Computed values

compound, symmetry, system, measured, method, remark, mean electron effective mass [m_e]
Al1 Ga2 N4 Sc1, "P4̄2m, no. 111", -, -, LDA, -, 0.28
2H-CuInO2, P63/mmc, -, -, r²SCAN, -, 0.49
Cd1 Se2 Zn1, "P4̄m2, no. 115", -, -, PBEsol, -, 0.07
aluminium arsenide (AlAs), -, +0.8% (111) biaxial strain, "unstrained AlAs (F-43m): electron mass = 0.35 m_e (density-of-states, approximate)", PBE+D3, -, 0.33
As2 Ca1 Zn2, "P3̄m1, no. 164", at 6 GPa, -, PBE, -, 0.29
w-boron nitride, "P6₃mc, no. 186", "(112̄0) in-plane biaxial strain of +1.6%, no out-of-plane cell relaxation", -, PBEsol, -, 0.42
antifluorite dirubidium telluride, -, -, -, PBE, -, 0.30
Ca4 S3 Te1, "Pm3̄m, no. 221", -, -, revPBE, -, 0.39
O3-sodium cobalt oxide, "R3̄m, no. 166", -0.5% (0001) biaxial strain, -, r²SCAN, -, 1.19
cubic barium difluoride, -, at 10 GPa, -, PBEsol+D3(BJ), -, 0.47
lead(II) titanate (PbTiO₃), "P4mm, no. 99", -, -, PBEsol, doubtful, 0.76
cadmium(II) telluride (CdTe), -, at 2 GPa, "CdTe (zincblende, F-43m) at ambient pressure: electron mass = 0.11 m_e (300 K)", PBEsol, -, 0.06
Al2 As3 In1, "I4̄m2, no. 119", -, -, LDA, -, 0.07
B1 Ga1 N1 P1, "P3m1, no. 156", "(0001) in-plane biaxial strain of +3.6%, no out-of-plane cell relaxation", -, AM05, doubtful: the gap is so narrow that the bands may be inverted, 0.22
antifluorite dirubidium sulfide, -, uniaxial strain ε = +0.75% along [001], -, rSCAN, -, 0.35
MgGeO2, R-3m, -, -, PBEsol, -, 0.51
delafossite copper aluminum dioxide, "R3̄m, no. 166", -, -, PBE, -, 0.66
niobium iron antimonide (NbFeSb), "F4̄3m, no. 216", -, -, LDA, -, 0.30
Al1 In2 N3, "P3̄m1, no. 164", -, -, GLLB-SC, -, 0.16
chalcopyrite lithium gallium ditelluride, -, -, -, LDA, -, 0.47
Al1 B2 N3, "I4̄m2, no. 119", -1.6% (001) biaxial strain, -, PBEsol, -, 0.43
Al3 In1 P4, "P4̄m2, no. 115", -, -, LDA, doubtful, 0.32
Mg1 Se2 Zn1, "P3m1, no. 156", -, -, MS2, -, 0.16
wurtzite CdS, P63mc, at 1.5 GPa, "CdS (hexagonal, P63mc) at ambient pressure: electron mass = 0.21 m_e", r²SCAN, -, 0.15
zinc telluride (ZnTe), -, -, electron mass = 0.12 m_e (average weighted mass), PBEsol, -, 0.08
zincblende boron monophosphide, -, -, "electron mass = 0.67 m_e (zincblende, 300 K)", GFN1-xTB (tight binding), -, 0.52
Be1 Se1 Te1 Zn1, "P3m1, no. 156", -, -, PBEsol, -, 0.15
B2 N1 P1, "P3m1, no. 156", +0.75% (0001) biaxial strain, -, LDA, -, 0.40
zincblende beryllium telluride, -, uniaxial strain ε = +0.5% along [111], -, PBE+SOC, -, 0.36
Al1 In1 Se4 Zn1, "I4̄, no. 82", -, -, LDA, -, 0.13
GaB3P4, P-43m, -, -, r2SCAN+D3(BJ), -, 0.26
Cd1 S3 Zn2, "P3m1, no. 156", -, -, AM05, -, 0.15